First-principles data

1. CF4 adsorbed on the Ru(0001) surface: rev-vdW-DF2 maximum F–C bond distance in the adsorbate 1.34 angstrom